Simulation summary

Q: What does LAK give for ZrN (P63/mmc) (started as wurtzite)?
A: The density of states within about 0.4 eV of the Fermi energy is 0.403 states/eV per atom.

Task: estimate the r2SCAN result for Hf3CN2 (P21/m).
Answer: density of states within about 0.4 eV of the Fermi energy 0.242 states/eV per atom

Q: What does PBE give for Ta2NbC3 (P-62c)?
A: The density of states within about 0.4 eV of the Fermi energy is 0.559 states/eV per atom.

Task: estimate the PBE+D3(BJ) result for lautite (CuAsS) (Pnma).
Answer: density of states within about 0.4 eV of the Fermi energy 0.094 states/eV per atom

Task: estimate the PBE result for Tl4AgScH8 (Cmmm).
Answer: density of states within about 0.4 eV of the Fermi energy 0.284 states/eV per atom

Q: What does PBEsol give for ZrTi3Ge4Si4 (C2)?
A: The density of states within about 0.4 eV of the Fermi energy is 0.360 states/eV per atom.

Task: estimate the r2SCAN result for Hf5As5O2 (C2/m).
Answer: density of states within about 0.4 eV of the Fermi energy 0.335 states/eV per atom

Task: estimate the PBEsol result for Ge7C (P3m1).
Answer: density of states within about 0.4 eV of the Fermi energy 0.125 states/eV per atom

Task: estimate the PBE result for WS3 (P6/mmm).
Answer: density of states within about 0.4 eV of the Fermi energy 0.543 states/eV per atom

Q: What does LDA give for SbBN2 (P3m1)?
A: The density of states within about 0.4 eV of the Fermi energy is 0.191 states/eV per atom.

Q: What does PBEsol give for Ge7Sn5 (R3)?
A: The density of states within about 0.4 eV of the Fermi energy is 0.102 states/eV per atom.

Q: What does r2SCAN give for Cu6FeGeS8 (F-43m) ((001) plane strained biaxially by -2.4%)?
A: The density of states within about 0.4 eV of the Fermi energy is 0.422 states/eV per atom, the spin polarisation near the Fermi level is 27.76 % and the largest on-site spin moment is 3.141 μ_B.

Task: estimate the optB88-vdW result for InGaBSb3 (Cm) (uniaxial strain ε = +2% along [010]).
Answer: density of states within about 0.4 eV of the Fermi energy 0.106 states/eV per atom

Task: estimate the PBEsol result for CrNbSe2O10 (P4).
Answer: density of states within about 0.4 eV of the Fermi energy 0.268 states/eV per atom, spin polarisation near the Fermi level 17.19 % and largest on-site spin moment 1.719 μ_B

Task: estimate the PBEsol result for HfNbO4 (Pc).
Answer: density of states within about 0.4 eV of the Fermi energy 0.417 states/eV per atom

Task: estimate the PBEsol result for NbPt6Si6 (P6/mmm) (pressure: 10 GPa).
Answer: density of states within about 0.4 eV of the Fermi energy 0.490 states/eV per atom

Q: What does optB88-vdW give for WReSeTe3 (Pm)?
A: The density of states within about 0.4 eV of the Fermi energy is 0.447 states/eV per atom.

Q: What does PBE give for MnCuZnAl (P4mm)?
A: The density of states within about 0.4 eV of the Fermi energy is 0.455 states/eV per atom, the spin polarisation near the Fermi level is -20.65 % and the largest on-site spin moment is 2.819 μ_B.

Task: estimate the r2SCAN result for CrVO4 (Pmn2_1).
Answer: density of states within about 0.4 eV of the Fermi energy 0.412 states/eV per atom, spin polarisation near the Fermi level 99.91 % and largest on-site spin moment 1.895 μ_B
As measured, CrVO4 (CrVO4 type, Cmcm) has an ordered moment of 2.1 μB (for Cr, neutron diffraction).

Q: What does GFN1-xTB (tight binding) give for TaW3S7Se (P3m1) (-1.5% biaxial strain in the (0001) plane)?
A: The density of states within about 0.4 eV of the Fermi energy is 0.247 states/eV per atom, the strain energy is 5.568 meV/atom and the average in-plane normal stress (+ tensile, − compressive) is -3.578 GPa.

Q: What does PBE give for PdBrI (R3m) (on the lattice of NiBrI)?
A: The density of states within about 0.4 eV of the Fermi energy is 1.177 states/eV per atom.

Q: What does SCAN give for LuLaIr6B4 (P6/mmm)?
A: The density of states within about 0.4 eV of the Fermi energy is 0.326 states/eV per atom.

Q: What does LDA give for TiVSn2S8 (C2/m)?
A: The density of states within about 0.4 eV of the Fermi energy is 0.427 states/eV per atom, the spin polarisation near the Fermi level is 30.00 % and the largest on-site spin moment is 0.801 μ_B.

Q: What does r2SCAN give for Fe2CoNi3B6 (Amm2)?
A: The density of states within about 0.4 eV of the Fermi energy is 0.311 states/eV per atom, the spin polarisation near the Fermi level is -3.03 % and the largest on-site spin moment is 1.653 μ_B.